First-principles data

crystal  symmetry  system  theory  remark  result
Si$_{0.5}$Ge$_{0.5}$(100)(2×1) surface with one hydrogen atom bonded to each end of every dimer  -  C atom (in C5H11O2; bonded to 3 H and C; one of 3 alike) of reacted tBuCOOH (turned into C5H11O2 (with H from the slab, on Si)), surface coverage 0.82 nm⁻²  PBEsol ΔSCF on r2SCAN+rVV10 geometries  not checked against measurements; one random arrangement of the alloy; other products may be lower  core-level C 1s binding-energy shift (relative to C bonded to 3 H and C in gaseous tBuCOOH) -1.00 eV
isolated system of one neutral rhenium atom and one neutral platinum atom  -  lowest-energy electronic solution found, vs. two non-interacting atoms  scalar-relativistic LDA  not checked against measurements  pair interaction energy at an interatomic distance of 1 Å 300.1 eV
hexagonal Pd1 Tl1 Y1  P-62m, No. 189  r2SCAN-optimized geometry  r2SCAN + spin-orbit coupling + Boltzmann transport with a constant mean free path  the same calculation in r2SCAN missed its lab check; a component's sign depends on the scattering that is assumed; so anisotropic that a polycrystal's value can lie far from the mean  ordinary R$_{H}$ (B ∥ a, B → 0, 295 K) -0.947 ×10⁻¹⁰ m³/C; ordinary Hall coefficient R$_{0}$ in the low-field limit (T = 295 K, H ∥ c, negative for electrons) -4.19 ×10⁻¹⁰ m³/C; low-field ordinary Hall constant at 295 K, averaged over field directions (positive if hole-like) -2.03 ×10⁻¹⁰ m³/C
otherwise H-passivated Si(001)-(2×1) surface  -  band of the symmetric Ge-H stretch of GeH3 bonded to Ge (2 modes per cell) at the reacting site after the step Ge2H6(g) → GeH3* + GeH3* (at the two atoms of one dimer (bare Ge and bare Ge)), simulation cell of 2.4 nm²  r2SCAN+rVV10  the product may have lower forms  minimum harmonic wavenumber among the band's modes 2117 cm^-1; ν̃_harm of the band's highest-wavenumber component 2124 cm^-1
MoOF$_{3}$⁻ formation by electron attachment to gas-phase MoOF$_{4}$ with loss of a neutral fluorine atom  -  -  ωB97M-V//ωB97X-D3(BJ)  not checked against measurements  0 K thermochemical limit for the reaction 1.87 eV
single H2O inserted into amorphous In-Ga-Zn oxide (3:2:1 cation ratio) as an intact molecule or an OH pair  -  charge 0, as two hydroxyls, with O bonded to Ga at 1.88 Å, In at 2.24 Å, and O bonded to Ga at 1.98 Å, In at 2.19 Å, In at 2.37 Å  r2SCAN meta-GGA  a learned potential made the glass  harmonic frequency of the defect's highest localized mode with the host clamped 3367 cm^-1; average Bader effective charge of the O in question -1.30 e
the gas-phase dissociation CBr2I → CBrI + Br  -  -  ωB97M-V//ωB97X-D3(BJ)  not checked against measurements  ΔE$_{diss}$(0 K) 2.36 eV
gas-phase reaction RuCpI(CO)2 → RuCp(CO)2 + I  -  -  PBE0-D3(BJ)  -  d(Ru-I) to the leaving ligand in the reactant 2.690 Å; cumulative Wiberg-Mayer bond order of the leaving ligand to the remaining fragment 0.58; relaxed bond force constant k$_{relaxed}$ for the bond that dissociates 143 N/m; net charge on the dissociating ligand in the undissociated reactant from Bader analysis -0.39 e; ΔE$_{elec}$ for dissociation into unrelaxed fragments 278 kJ mol⁻¹
As1 Ga1  F-43m, No. 216  ordered alloy with magnesium at a site fraction x = 1/8 on the gallium sublattice, Ga$_{7}$MgAs$_{8}$ (F-43m), uncharged cell, stretched in the [111] direction with all other strains free to relax  DFT (PBEsol)  -  true stress at 15% elongation 10.8 GPa; true stress at 15.6% elongation 10.8 GPa; true stress at 15.9% elongation 10.8 GPa; true stress at 16.2% elongation 10.4 GPa; true stress at 17.5% elongation 7.73 GPa
bare wurtzite ZnO(10-10)  -  ordered monolayer of the phosphonic acid C8H19O3P (R-PO(OH)2 → RPO3H* + H*, R = octyl, H* on a surface anion)  optB88-vdW on rev-vdW-DF2 geometries  not checked against measurements; a small difference, which magnifies errors; at one density or more, a proton has passed between the heads, so the equation gives their average form  energy change per molecule added on taking the packing density from 2.98 to 3.98 per nm² (negative if energy is released) -3.0 eV
reaction Ta(CH$_{3}$)Cl$_{4}$* + H* → TaCl$_{4}$* + CH$_{4}$* on Al-terminated Al$_{3}$Ta(110)  -  -  harmonic transition-state theory on RPBE//rev-vdW-DF2  a lower minimum lies just before the saddle  log10 k$_{fwd}$ (s⁻¹ per site, unit coverages) at 200 °C 6.7; log10 k$_{fwd}$ (s⁻¹ per site, unit coverages) at 300 °C 7.7; log10 k$_{fwd}$ (s⁻¹ per site, unit coverages) at 400 °C 8.3
added Al atom in a-SiCN:H (H content 21 at.%)  -  averaged over the lowest-energy site in each cell  r2SCAN+rVV10 on r2SCAN geometries  not checked against measurements; the glass is a bond-switching model; the guest binds to a flaw of the glass in some cells; an electronic state is unsure  donor level (+/0) above E$_{v}$ 1.02 eV
F_O in amorphous In-Ga oxide (In:Ga = 1:1)  -  at an O site with original Ga–O bonds of 1.98 and 2.04 Å and In–O bonds of 2.16 and 2.54 Å  HSE06 hybrid DFT  a learned potential made the glass; not checked against measurements; one site in one model  transition level (+/−) below E$_{c}$ -0.81 eV
PF$_{2}$O* → PF$_{2}$* + O* on Mo(110)  -  -  RPBE//rev-vdW-DF2  not checked against measurements  ΔE of reaction with adsorbates at infinite separation -0.83 eV
gaseous ZnCl2 in the saturated vapor over solid ZnCl2  -  layered solid with P42/nmc symmetry and 2 formula units per primitive unit cell  r2SCAN+rVV10//rev-vdW-DF2  the same calculation in rev-vdW-DF2 missed its lab check on differences between like compounds; melting and decomposition are ignored  y$_{i}$ at T$_{sat}$(1 Torr) 0.99
amorphous Si$_{3}$N$_{4}$ with one added Mg atom  -  averaged over the lowest-energy site in each cell  PBEsol on r2SCAN geometries  not checked against measurements; a learned potential made the glass; the guest binds to a flaw of the glass in some cells; a charge between them is left out, as it didn't stay on the guest  transition level (2+/0) above E$_{v}$ 1.21 eV
H solute at the CSL-matched Rh(111)‖Ti(0001) interface  -  area per solute 1.00 nm², surface cell ratio 16:13, relative rotation 13.9°, residual Ti strain 1.6% / 1.6%  r2SCAN meta-GGA  not checked against measurements; an idealized interface, with no sites tried inside the Ti; the conductor would break within itself first  free-surface segregation energy from an interstitial site in bulk Rh (negative if bound) (solute on the Ti fracture surface) -1.45 eV
orthorhombic Ni1 Si1  Pnma, No. 62  P bound to the Ni vacancy, P coordination: 5 Ni + 3 Si, one Si atom shifted from Si site to Ni site  PBEsol on rescaled r2SCAN geometries  not checked against measurements  ZPE-uncorrected E$_{bind}$(P_i–vacancy) with attraction taken as positive 1.98 eV; E$_{b}$(P–vacancy) for interstitial P (positive = bound, incl. r²SCAN ZPE) 1.99 eV
(30-34)[1-210] STGB in hcp Ti  -  -  RPBE  not checked against measurements  work of separation 2.94 J m-2
isolated system of one neutral carbon atom and one neutral copper atom  -  lowest-energy electronic solution found, head-on encounter, energy as E$_{CM}$  scalar-relativistic r2SCAN  not checked against measurements  distance of closest approach r$_{0}$ at E = 1 eV 1.309 Å; distance of closest approach r$_{0}$ at E = 3 eV 1.243 Å; distance of closest approach r$_{0}$ at E = 10 eV 1.104 Å; distance of closest approach r$_{0}$ at E = 30 eV 0.920 Å; distance of closest approach r$_{0}$ at E = 100 eV 0.702 Å; distance of closest approach r$_{0}$ at E = 300 eV 0.528 Å
the reaction Mo(HCl)(NH)Cl4* → Mo(NH)Cl4* + HCl* on Mo/N-terminated β-Mo2N(001)  -  -  harmonic transition-state theory on RPBE//rev-vdW-DF2  -  log10(k$_{1}$/s⁻¹), forward step, T = 200 °C 5.1; log10(k$_{1}$/s⁻¹), forward step, T = 300 °C 6.3; log10(k$_{1}$/s⁻¹), forward step, T = 400 °C 7.2; log10 of the backward rate constant in site⁻¹ s⁻¹ at 300 °C and unit coverages -6.5
amorphous HfO2 with 6.7 OH per nm²  -  reaction O-H* + HfCp2Cl2 → O-Hf(C5H5)2Cl* + HCl (HfCp2Cl2 = dichlorobis(cyclopentadienyl)hafnium) at a full inhibitor layer of aniline (bound by aniline + OH* → C6H6N* + H2O; 4.2 per nm²), 1.19 nm² cell  HSE06-D3(BJ)//r2SCAN+rVV10  not checked against measurements; from a constrained structure, not a true saddle; one patch of a glass that a learned potential made  transition-state level, with the zero of energy at the separated reactants 3.69 eV; energy barrier with respect to the adsorbed state 4.48 eV; increase in TS energy caused by the inhibitor, relative to the uninhibited surface, each at its best site 4.50 eV
surface-bound IrF$_{3}$ on IrSi (011) in the b < a < c axis setting, Si-terminated  -  -  RPBE//rev-vdW-DF2  the same calculation in rev-vdW-DF2 missed its lab check; some starts fell apart, so it may be short-lived  adsorption energy (negative values indicate binding) -4.13 eV; E$_{f}$ [reference phases: Ir(s), HF(g), H$_{2}$(g)] 0.79 eV
aqueous [Ni(C6H15NO3)(H2O)2]²⁺  -  octahedral, triplet, ligand bound by 3 alcohol OH and 1 amine N, protonated at coordinated alcohol O ×3; ligand, in any protonation state: triethanolamine  ωB97M-V/SMD//B3LYP-D4 with no outer waters  -  net atomic charge of nickel from intrinsic atomic orbitals 1.36 e; intrinsic atomic orbital charge on the triethanolamine ligand 0.45 e; ⟨q$_{IAO}$⟩ of the H₂O ligands 0.10 e; max q$_{IAO}$(H) 0.437 e; Ni atomic spin density 1.75